Relaxed structures from a DFT study of the etch step *LaBr2 + HBr(g) → *LaBr2-Br + H (on 1 O), where Br is shared with La (HBr splitting its H-Br bond; once the site has reacted with 2 HBr) on bare hexagonal La2O3(0001)

They can include metastable forms, forms that only their symmetry keeps from distorting, and reference structures, such as a clean host or a free molecule. Many lattices were held, and may come from another functional. Learned potentials proposed many of the starting structures, and made any amorphous part.

A slab (1 Br, 1 H, 36 La and 54 O atoms), relaxed in r2SCAN+rVV10 with the first 45 atoms held:
92
Lattice="11.7859 0 0 -5.893 10.2069 0 0 0 25" pbc="T T F"
O 1.963 1.134 6
O 5.891 1.134 6
O 9.82 1.134 6
O -0.001 4.536 6
O 3.927 4.536 6
O 7.856 4.536 6
O -1.966 7.938 6
O 1.963 7.938 6
O 5.891 7.938 6
La -0.001 2.267 6.603
La 3.928 2.267 6.603
La 7.856 2.267 6.603
La -1.965 5.67 6.603
La 1.963 5.67 6.603
La 5.892 5.67 6.603
La -3.93 9.072 6.603
La -0.001 9.072 6.603
La 3.928 9.072 6.603
O 3.926 0 8.106
O 7.855 0 8.106
O 11.784 0 8.106
O 1.962 3.402 8.106
O 5.891 3.402 8.106
O 9.819 3.402 8.106
O -0.002 6.805 8.106
O 3.926 6.805 8.106
O 7.855 6.805 8.106
La 1.96 1.131 9.585
La 5.888 1.131 9.585
La 9.817 1.131 9.585
La -0.005 4.533 9.585
La 3.924 4.533 9.585
La 7.853 4.533 9.585
La -1.969 7.936 9.585
La 1.96 7.936 9.585
La 5.888 7.936 9.585
O -0.004 2.265 10.241
O 3.924 2.265 10.241
O 7.853 2.265 10.241
O -1.968 5.668 10.241
O 1.96 5.668 10.241
O 5.889 5.668 10.241
O -3.933 9.07 10.241
O -0.004 9.07 10.241
O 3.924 9.07 10.241
O 3.928 4.554 12.001
O 7.823 4.573 11.964
O -1.959 7.936 11.994
O 5.892 7.895 11.958
O 5.875 1.1 12.072
O 9.851 1.141 12.118
O 1.944 1.156 12.082
O 0.019 4.528 12.104
O 1.947 7.922 12.073
La 3.931 2.307 12.693
La 7.843 2.33 12.681
La 1.995 5.649 12.726
La -1.992 5.66 12.684
La 5.879 5.659 12.682
La -0.03 9.041 12.657
La 3.973 9.034 12.663
La -3.948 9.052 12.687
La 0.008 2.282 12.756
O 2.198 3.439 14.15
O 5.945 3.412 14.116
O 9.525 3.592 14.115
O 4.023 6.885 14.148
O 7.896 0.01 14.24
O -0.161 6.852 14.213
O 5.974 9.827 14.192
O -3.902 6.899 14.27
O -2.132 10.072 14.277
O -0.09 2.231 15.367
La 5.941 1.11 15.648
La 9.709 1.062 15.603
La 2.014 1.226 15.636
La 1.955 8.002 15.64
La 7.859 4.524 15.717
La -0.018 4.576 15.723
La -1.904 7.885 15.662
La 5.798 7.883 15.664
La 3.882 4.49 15.786
O 1.946 5.77 16.029
O 4.027 2.202 16.151
O 7.86 2.245 16.33
O 5.85 5.633 16.288
O -0.003 9.072 16.293
O 3.901 9.073 16.349
O -1.949 5.66 16.376
O -3.954 9.113 16.748
H -3.952 9.16 17.712
Br 1.48 3.127 18.068

A slab (1 Br, 1 H, 36 La and 54 O atoms), relaxed in r2SCAN+rVV10 with the first 45 atoms held:
92
Lattice="11.7859 0 0 -5.893 10.2069 0 0 0 25" pbc="T T F"
O 1.963 1.134 6
O 5.891 1.134 6
O 9.82 1.134 6
O -0.001 4.536 6
O 3.927 4.536 6
O 7.856 4.536 6
O -1.966 7.938 6
O 1.963 7.938 6
O 5.891 7.938 6
La -0.001 2.267 6.603
La 3.928 2.267 6.603
La 7.856 2.267 6.603
La -1.965 5.67 6.603
La 1.963 5.67 6.603
La 5.892 5.67 6.603
La -3.93 9.072 6.603
La -0.001 9.072 6.603
La 3.928 9.072 6.603
O 3.926 0 8.106
O 7.855 0 8.106
O 11.784 0 8.106
O 1.962 3.402 8.106
O 5.891 3.402 8.106
O 9.819 3.402 8.106
O -0.002 6.805 8.106
O 3.926 6.805 8.106
O 7.855 6.805 8.106
La 1.96 1.131 9.585
La 5.888 1.131 9.585
La 9.817 1.131 9.585
La -0.005 4.533 9.585
La 3.924 4.533 9.585
La 7.853 4.533 9.585
La -1.969 7.936 9.585
La 1.96 7.936 9.585
La 5.888 7.936 9.585
O -0.004 2.265 10.241
O 3.924 2.265 10.241
O 7.853 2.265 10.241
O -1.968 5.668 10.241
O 1.96 5.668 10.241
O 5.889 5.668 10.241
O -3.933 9.07 10.241
O -0.004 9.07 10.241
O 3.924 9.07 10.241
O 7.816 4.506 11.943
O 5.925 1.138 11.972
O 9.809 1.135 12.019
O 3.943 4.561 11.977
O 5.888 7.933 12.04
O 1.927 1.111 12.149
O 0.036 4.504 12.112
O 1.951 7.929 12.063
O -1.98 7.984 12.121
La -0.062 2.235 12.746
La 3.961 2.284 12.686
La 7.867 2.285 12.68
La -2.03 5.629 12.673
La 2.012 5.651 12.659
La 5.916 5.665 12.68
La 0.008 9.126 12.66
La 3.935 9.083 12.703
La -3.983 9.042 12.754
O 9.633 3.521 14.07
O 7.862 6.529 14.074
O 5.697 10.148 14.11
O 7.79 0.047 14.208
O 4.17 0.31 14.247
O 3.947 6.718 14.218
O -0.023 6.801 14.247
O 2.327 3.429 14.257
O 5.833 3.373 14.272
O -3.843 9.03 15.499
La 1.951 1.135 15.574
O 0.011 2.373 15.648
La 0.005 4.651 15.607
La -1.855 7.883 15.596
La 6 1.097 15.674
La 7.873 4.545 15.694
La 3.952 4.643 15.673
La 1.924 7.915 15.659
La 9.845 1.073 15.765
La 5.846 7.971 15.753
O 3.823 9.006 16.203
O 7.925 2.258 16.326
O -1.938 5.689 16.332
O 1.958 5.679 16.323
O 5.915 5.729 16.339
O 0.002 9.059 16.33
O 3.911 2.255 16.764
H 3.86 2.224 17.727
Br 0.373 0.109 18.021

A slab (2 Br, 2 H, 36 La and 54 O atoms), relaxed in r2SCAN+rVV10 with the first 45 atoms held:
94
Lattice="11.7859 0 0 -5.893 10.2069 0 0 0 27.5" pbc="T T F"
O 1.963 1.134 6
O 5.891 1.134 6
O 9.82 1.134 6
O -0.001 4.536 6
O 3.927 4.536 6
O 7.856 4.536 6
O -1.966 7.938 6
O 1.963 7.938 6
O 5.891 7.938 6
La -0.001 2.267 6.603
La 3.928 2.267 6.603
La 7.856 2.267 6.603
La -1.965 5.67 6.603
La 1.963 5.67 6.603
La 5.892 5.67 6.603
La -3.93 9.072 6.603
La -0.001 9.072 6.603
La 3.928 9.072 6.603
O 3.926 0 8.106
O 7.855 0 8.106
O 11.784 0 8.106
O 1.962 3.402 8.106
O 5.891 3.402 8.106
O 9.819 3.402 8.106
O -0.002 6.805 8.106
O 3.926 6.805 8.106
O 7.855 6.805 8.106
La 1.96 1.131 9.585
La 5.888 1.131 9.585
La 9.817 1.131 9.585
La -0.005 4.533 9.585
La 3.924 4.533 9.585
La 7.853 4.533 9.585
La -1.969 7.936 9.585
La 1.96 7.936 9.585
La 5.888 7.936 9.585
O -0.004 2.265 10.241
O 3.924 2.265 10.241
O 7.853 2.265 10.241
O -1.968 5.668 10.241
O 1.96 5.668 10.241
O 5.889 5.668 10.241
O -3.933 9.07 10.241
O -0.004 9.07 10.241
O 3.924 9.07 10.241
O 1.994 1.113 12.013
O 5.865 1.138 11.965
O 9.815 1.126 12.041
O 3.911 4.51 11.962
O 7.861 4.498 11.974
O 0.007 4.561 12.06
O -1.994 7.97 12.102
O 1.984 7.924 12.157
O 5.875 7.968 12.178
La 7.834 2.249 12.696
La 0.016 2.269 12.703
La 3.932 2.297 12.672
La 1.998 5.614 12.664
La 5.905 5.61 12.683
La -2.012 5.658 12.716
La -3.962 9.102 12.715
La 0.013 9.114 12.676
La 3.916 9.138 12.767
O 7.632 0.178 14.098
O 4.189 0.233 14.188
O 0.066 0.369 14.208
O 9.813 3.415 14.228
O 7.768 6.412 14.194
O 3.987 6.452 14.165
O 2.051 3.31 14.261
O 5.844 3.356 14.255
O -0.078 6.761 14.302
H -2.413 9.906 14.648
O -3.647 9.068 15.246
O 3.924 8.99 15.366
La 1.953 7.811 15.495
La 5.965 7.824 15.548
La 9.905 1.139 15.743
La -0.01 4.557 15.7
La 3.96 4.609 15.708
La 6.048 1.073 15.815
La 7.866 4.512 15.768
La 1.769 1.149 15.9
La -1.783 7.813 15.984
O 0.186 8.998 16.221
O 1.971 5.663 16.304
O 7.92 2.211 16.379
O -0.028 2.396 16.38
O 5.909 5.715 16.394
O -1.958 5.615 16.471
O 3.95 2.368 16.645
H 3.933 1.974 17.534
Br 5.772 9.715 17.913
Br -2.257 9.916 18.216

A slab (3 Br, 3 H, 36 La and 54 O atoms), relaxed in r2SCAN+rVV10 with the first 45 atoms held:
96
Lattice="11.7859 0 0 -5.893 10.2069 0 0 0 27.5" pbc="T T F"
O 1.963 1.134 6
O 5.891 1.134 6
O 9.82 1.134 6
O -0.001 4.536 6
O 3.927 4.536 6
O 7.856 4.536 6
O -1.966 7.938 6
O 1.963 7.938 6
O 5.891 7.938 6
La -0.001 2.267 6.603
La 3.928 2.267 6.603
La 7.856 2.267 6.603
La -1.965 5.67 6.603
La 1.963 5.67 6.603
La 5.892 5.67 6.603
La -3.93 9.072 6.603
La -0.001 9.072 6.603
La 3.928 9.072 6.603
O 3.926 0 8.106
O 7.855 0 8.106
O 11.784 0 8.106
O 1.962 3.402 8.106
O 5.891 3.402 8.106
O 9.819 3.402 8.106
O -0.002 6.805 8.106
O 3.926 6.805 8.106
O 7.855 6.805 8.106
La 1.96 1.131 9.585
La 5.888 1.131 9.585
La 9.817 1.131 9.585
La -0.005 4.533 9.585
La 3.924 4.533 9.585
La 7.853 4.533 9.585
La -1.969 7.936 9.585
La 1.96 7.936 9.585
La 5.888 7.936 9.585
O -0.004 2.265 10.241
O 3.924 2.265 10.241
O 7.853 2.265 10.241
O -1.968 5.668 10.241
O 1.96 5.668 10.241
O 5.889 5.668 10.241
O -3.933 9.07 10.241
O -0.004 9.07 10.241
O 3.924 9.07 10.241
O 1.997 1.112 12.013
O 5.865 1.14 11.965
O 9.814 1.127 12.041
O 3.91 4.509 11.963
O 7.864 4.497 11.974
O 0.008 4.565 12.067
O -1.995 7.97 12.088
O 1.988 7.922 12.161
O 5.876 7.97 12.18
La 0.019 2.269 12.7
La 3.932 2.297 12.677
La 7.832 2.25 12.694
La 2.003 5.613 12.669
La 5.906 5.608 12.686
La -2.013 5.666 12.711
La -3.958 9.099 12.712
La 0.011 9.111 12.672
La 3.918 9.14 12.766
O 7.625 0.176 14.103
O 4.198 0.219 14.181
O 0.064 0.37 14.211
O -1.972 3.416 14.235
O 4.001 6.448 14.17
O 7.773 6.42 14.182
O 2.04 3.3 14.252
O 5.859 3.367 14.253
O -0.097 6.795 14.298
H -2.41 9.905 14.647
O -3.644 9.072 15.248
O 3.924 8.995 15.363
La 1.946 7.823 15.49
La 5.971 7.837 15.534
La 9.906 1.142 15.749
La -0.021 4.553 15.682
La 3.959 4.623 15.734
La 6.053 1.072 15.812
La 7.873 4.511 15.758
La 1.764 1.153 15.897
La -1.778 7.819 15.994
O 1.952 5.665 16.269
O 0.193 9.004 16.252
O 7.922 2.216 16.387
O -0.031 2.402 16.395
O 5.936 5.734 16.399
O -1.956 5.62 16.473
O 3.942 2.345 16.587
H 3.938 2.012 17.5
Br 5.768 9.709 17.915
Br -2.262 9.935 18.229
Br 4.56 5.065 19.002
H 3.586 4.541 19.909

A slab (3 Br, 3 H, 36 La and 54 O atoms), relaxed in r2SCAN+rVV10 with the first 45 atoms held:
96
Lattice="11.7859 0 0 -5.893 10.2069 0 0 0 27.5" pbc="T T F"
O 1.963 1.134 6
O 5.891 1.134 6
O 9.82 1.134 6
O -0.001 4.536 6
O 3.927 4.536 6
O 7.856 4.536 6
O -1.966 7.938 6
O 1.963 7.938 6
O 5.891 7.938 6
La -0.001 2.267 6.603
La 3.928 2.267 6.603
La 7.856 2.267 6.603
La -1.965 5.67 6.603
La 1.963 5.67 6.603
La 5.892 5.67 6.603
La -3.93 9.072 6.603
La -0.001 9.072 6.603
La 3.928 9.072 6.603
O 3.926 0 8.106
O 7.855 0 8.106
O 11.784 0 8.106
O 1.962 3.402 8.106
O 5.891 3.402 8.106
O 9.819 3.402 8.106
O -0.002 6.805 8.106
O 3.926 6.805 8.106
O 7.855 6.805 8.106
La 1.96 1.131 9.585
La 5.888 1.131 9.585
La 9.817 1.131 9.585
La -0.005 4.533 9.585
La 3.924 4.533 9.585
La 7.853 4.533 9.585
La -1.969 7.936 9.585
La 1.96 7.936 9.585
La 5.888 7.936 9.585
O -0.004 2.265 10.241
O 3.924 2.265 10.241
O 7.853 2.265 10.241
O -1.968 5.668 10.241
O 1.96 5.668 10.241
O 5.889 5.668 10.241
O -3.933 9.07 10.241
O -0.004 9.07 10.241
O 3.924 9.07 10.241
O 9.838 1.158 11.989
O 0.018 4.439 12.032
O 7.825 4.515 11.97
O 3.966 4.589 11.971
O 5.909 7.885 12.019
O 1.944 1.138 12.117
O 5.877 1.151 12.057
O 1.89 7.925 12.191
O -1.964 8.012 12.233
La 7.895 2.275 12.696
La 3.918 2.378 12.683
La -1.977 5.6 12.716
La 1.95 5.591 12.681
La 5.937 5.657 12.683
La -0.004 9.147 12.71
La 3.943 9.1 12.652
La -0.043 2.214 12.793
La -4.036 9.077 12.769
O 5.627 9.937 14.049
O 9.645 3.491 14.133
O 8.06 0.18 14.184
O 7.964 6.507 14.21
O 3.906 6.707 14.249
O 5.835 3.375 14.34
O 0.01 6.339 14.322
O 3.924 0.686 14.402
O 2.328 3.707 14.35
H -2.433 10.073 14.714
O -0.049 9.02 15.258
O -3.67 9.174 15.334
O 0.109 2.193 15.437
La 2.023 7.959 15.353
La 9.839 1.02 15.74
La 4.037 4.685 15.735
La -1.894 7.675 15.749
La 5.892 8.028 15.715
La 6.033 1.139 15.773
La 0.014 4.497 15.788
La 7.879 4.501 15.752
La 2.041 1.255 16.147
O 3.799 8.961 16.18
O 5.96 5.795 16.318
O 7.934 2.206 16.398
O -1.937 5.525 16.497
O 1.99 5.968 16.659
O 4.225 2.488 16.799
H 1.967 5.68 17.585
H 4.139 2.43 17.76
Br -1.561 9.747 18.032
Br -5.679 10.03 18.044
Br 1.489 3.393 18.342

A slab (3 Br, 3 H, 36 La and 54 O atoms), relaxed in r2SCAN+rVV10 with the first 45 atoms held:
96
Lattice="11.7859 0 0 -5.893 10.2069 0 0 0 27.5" pbc="T T F"
O 1.963 1.134 6
O 5.891 1.134 6
O 9.82 1.134 6
O -0.001 4.536 6
O 3.927 4.536 6
O 7.856 4.536 6
O -1.966 7.938 6
O 1.963 7.938 6
O 5.891 7.938 6
La -0.001 2.267 6.603
La 3.928 2.267 6.603
La 7.856 2.267 6.603
La -1.965 5.67 6.603
La 1.963 5.67 6.603
La 5.892 5.67 6.603
La -3.93 9.072 6.603
La -0.001 9.072 6.603
La 3.928 9.072 6.603
O 3.926 0 8.106
O 7.855 0 8.106
O 11.784 0 8.106
O 1.962 3.402 8.106
O 5.891 3.402 8.106
O 9.819 3.402 8.106
O -0.002 6.805 8.106
O 3.926 6.805 8.106
O 7.855 6.805 8.106
La 1.96 1.131 9.585
La 5.888 1.131 9.585
La 9.817 1.131 9.585
La -0.005 4.533 9.585
La 3.924 4.533 9.585
La 7.853 4.533 9.585
La -1.969 7.936 9.585
La 1.96 7.936 9.585
La 5.888 7.936 9.585
O -0.004 2.265 10.241
O 3.924 2.265 10.241
O 7.853 2.265 10.241
O -1.968 5.668 10.241
O 1.96 5.668 10.241
O 5.889 5.668 10.241
O -3.933 9.07 10.241
O -0.004 9.07 10.241
O 3.924 9.07 10.241
O 1.985 1.076 11.988
O 5.865 1.144 11.983
O 3.906 4.504 12.018
O 7.908 4.464 12.009
O -2.01 7.981 12.035
O 9.793 1.112 12.075
O 0.009 4.594 12.147
O 5.898 8.004 12.105
O 1.982 7.95 12.214
La 7.819 2.222 12.694
La 0.031 2.263 12.723
La 3.902 2.276 12.689
La 5.937 5.622 12.68
La -2.019 5.718 12.731
La 2.018 5.652 12.682
La -3.949 9.079 12.693
La -0.018 9.111 12.717
La 3.939 9.105 12.789
O 4.194 0.248 14.225
O 7.588 0.2 14.186
O 7.739 6.416 14.212
O 4.363 6.6 14.202
O -0.018 0.471 14.338
O 1.988 2.881 14.321
O 5.779 3.418 14.329
O -1.82 3.383 14.371
O -0.429 7.016 14.388
H -2.411 9.887 14.64
O 1.905 5.624 15.021
O -3.662 9.099 15.23
O 3.844 9.017 15.404
La 5.935 7.825 15.598
La 1.881 7.895 15.626
La 9.82 1.121 15.735
La -0.109 4.657 15.658
La 3.996 4.678 15.695
La 7.826 4.544 15.822
La 1.814 1.149 15.88
La 5.992 1.122 15.885
La -1.833 7.867 16.126
O 7.895 2.246 16.401
O 0.15 9.079 16.373
O -2.003 5.623 16.529
O 5.912 5.726 16.499
O 3.934 2.458 16.672
O -0.061 2.522 16.804
H 3.891 2.166 17.597
H -0.103 2.357 17.756
Br 1.903 5.86 18.03
Br 5.659 9.812 17.956
Br -2.368 10.049 18.278

A slab (3 Br, 3 H, 36 La and 54 O atoms), relaxed in r2SCAN+rVV10 with the first 45 atoms held:
96
Lattice="11.7859 0 0 -5.893 10.2069 0 0 0 27.5" pbc="T T F"
O 1.963 1.134 6
O 5.891 1.134 6
O 9.82 1.134 6
O -0.001 4.536 6
O 3.927 4.536 6
O 7.856 4.536 6
O -1.966 7.938 6
O 1.963 7.938 6
O 5.891 7.938 6
La -0.001 2.267 6.603
La 3.928 2.267 6.603
La 7.856 2.267 6.603
La -1.965 5.67 6.603
La 1.963 5.67 6.603
La 5.892 5.67 6.603
La -3.93 9.072 6.603
La -0.001 9.072 6.603
La 3.928 9.072 6.603
O 3.926 0 8.106
O 7.855 0 8.106
O 11.784 0 8.106
O 1.962 3.402 8.106
O 5.891 3.402 8.106
O 9.819 3.402 8.106
O -0.002 6.805 8.106
O 3.926 6.805 8.106
O 7.855 6.805 8.106
La 1.96 1.131 9.585
La 5.888 1.131 9.585
La 9.817 1.131 9.585
La -0.005 4.533 9.585
La 3.924 4.533 9.585
La 7.853 4.533 9.585
La -1.969 7.936 9.585
La 1.96 7.936 9.585
La 5.888 7.936 9.585
O -0.004 2.265 10.241
O 3.924 2.265 10.241
O 7.853 2.265 10.241
O -1.968 5.668 10.241
O 1.96 5.668 10.241
O 5.889 5.668 10.241
O -3.933 9.07 10.241
O -0.004 9.07 10.241
O 3.924 9.07 10.241
O 5.855 1.129 11.966
O 3.896 4.482 11.965
O 7.873 4.513 11.968
O -0.009 4.58 12.012
O 2 1.125 12.051
O 9.825 1.119 12.051
O -1.996 7.965 12.076
O 1.98 7.917 12.199
O 5.894 7.994 12.231
La 0.014 2.326 12.727
La 3.96 2.291 12.699
La 7.823 2.279 12.689
La 1.984 5.578 12.692
La 5.895 5.575 12.719
La -1.998 5.65 12.727
La -3.915 9.105 12.718
La -0.008 9.104 12.65
La 3.912 9.128 12.711
O 4.199 0.131 14.099
O 7.672 0.196 14.131
O 5.931 3.377 14.123
O 9.805 3.381 14.242
O 4.006 6.365 14.183
O 7.796 6.448 14.236
O 1.809 3.473 14.335
O -0.132 6.714 14.275
O 0.061 0.679 14.441
H -2.439 9.973 14.649
O 3.991 8.965 15.234
La 1.933 7.89 15.338
O -3.722 9.154 15.265
La 9.759 1.093 15.639
La 5.971 7.775 15.557
La 6.03 1.032 15.804
La 7.88 4.495 15.79
La 0.056 4.644 15.828
La 3.871 4.671 15.861
La -1.835 7.823 15.94
La 1.676 1.137 16.077
O 3.979 2.243 16.213
O 1.947 5.876 16.24
O 0.15 8.971 16.153
O 7.858 2.219 16.399
O 5.906 5.681 16.418
O -1.959 5.64 16.482
O -0.398 2.433 16.786
H 3.849 2.207 17.182
H -0.258 2.449 17.744
Br 5.675 9.658 17.934
Br -2.225 9.935 18.146
Br 2.079 3.461 18.325
